Computed values

LiBiS2 (space group I41/amd)
functional: DFT (r2SCAN)
crystallographic density D_x: 5.38 g/cm^3
decomposition energy (negative if stable): 12 meV/atom
cohesive energy E_c: 3.28 eV per atom

Sc3Mg5 (space group Im-3m)
functional: DFT-PBEsol
electron–phonon coupling constant times mean square phonon energy: 121 meV²
logarithmic average phonon frequency ω_log: 15.2 meV